Relaxed structures from a DFT study of the aqueous cleavage of the Si-C bond of Si(OH)F2-CH3 (a cluster model of a low-k organosilicate) by water (helped by ethylenediamine); 3 further explicit waters

They can include metastable forms and fragments. Learned potentials proposed many of the starting structures.

The reactants' complex (3 C, 2 F, 20 H, 2 N, 5 O and 1 Si atoms, singlet), relaxed in B3LYP-D4 in a continuum of water:
33
pbc="F F F"
O -0.867 -1.028 -0.755
Si -1.119 -2.524 -0.315
F -1.313 -3.487 -1.619
F -2.577 -2.676 0.402
C 0.135 -3.306 0.782
O -2.685 0.862 -0.293
N 1.454 0.225 -0.252
C 1.925 0.029 1.146
C 0.904 0.498 2.168
N 0.663 1.944 2.081
O -0.803 2.903 -0.1
O -0.44 -0.109 -3.227
O 0.538 2.428 -2.477
H 0.177 1.561 -2.765
H -0.123 -4.353 1.005
H 1.127 -3.285 0.302
H 0.205 -2.753 1.732
H -3.247 0.91 -1.08
H -2.037 0.125 -0.481
H 2.138 -0.144 -0.923
H 1.323 1.217 -0.484
H 2.877 0.568 1.261
H 2.116 -1.044 1.276
H 1.279 0.189 3.16
H -0.05 -0.027 2.006
H 0.004 2.224 2.811
H 1.527 2.458 2.274
H -0.656 -0.507 -2.34
H -1.525 2.236 -0.177
H 0.526 -0.274 -0.433
H -1.285 -0.066 -3.698
H 0.049 2.637 -1.644
H -0.241 2.568 0.655

The products' complex (3 C, 2 F, 20 H, 2 N, 5 O and 1 Si atoms, singlet), relaxed in B3LYP-D4 in a continuum of water:
33
pbc="F F F"
O 2.029 0.485 -0.878
Si 2.029 0.119 0.666
F 2.545 1.4 1.542
F 3.234 -0.944 0.982
C -1.251 2.946 1.331
O 0.672 -0.436 1.284
N 0.865 -1.223 -2.505
C -0.136 -2.038 -1.762
C -1.423 -1.295 -1.447
N -1.242 -0.115 -0.56
O 0.375 -3.021 1.856
O 0.129 2.053 -1.863
O -0.259 0.355 3.65
H 1.362 -0.494 -1.859
H -2.019 2.166 1.233
H -1.457 3.757 0.617
H -0.264 2.513 1.119
H 1.6 -1.831 -2.885
H -0.875 0.712 -1.081
H 0.016 2.858 -1.338
H 0.441 -0.735 -3.304
H -0.397 -2.908 -2.38
H 0.35 -2.403 -0.848
H -2.093 -2 -0.938
H -1.917 -0.957 -2.369
H -2.141 0.168 -0.155
H -0.55 -0.293 0.244
H 0.511 -2.052 1.655
H 0.591 -3.11 2.795
H 0.927 1.591 -1.471
H -1.264 3.346 2.356
H 0.101 0.091 2.755
H -0.485 1.291 3.557

An intermediate (3 C, 2 F, 20 H, 2 N, 5 O and 1 Si atoms, singlet), relaxed in B3LYP-D4 in a continuum of water:
33
pbc="F F F"
O -0.134 -0.422 2.585
Si 1.268 0.236 1.88
F 2.167 -1.172 2.38
F 0.243 1.597 1.354
C 2.357 1.426 2.834
O -1.042 -3.039 -0.964
N 0.566 1.025 -1.972
C -0.791 0.681 -2.416
C -1.851 1.541 -1.75
N -1.918 1.338 -0.278
O 1.631 -2.651 -0.638
O 1.587 -0.148 0.283
O -2.135 -1.218 0.801
H -1.428 -0.997 1.449
H 2.688 2.25 2.181
H 1.778 1.886 3.654
H 3.245 0.947 3.271
H -1.228 -3.957 -0.718
H 0.06 -1.241 3.063
H 0.747 2.019 -2.131
H 1.246 0.524 -2.548
H -0.922 0.807 -3.506
H -0.975 -0.382 -2.19
H -2.839 1.298 -2.163
H -1.657 2.609 -1.929
H -2.661 1.914 0.134
H -1.034 1.578 0.217
H 2.127 -2.627 -1.469
H -0.057 -2.943 -0.876
H 1.147 0.392 -0.44
H 1.667 -1.718 -0.283
H -2.113 0.338 -0.011
H -1.739 -1.891 0.196
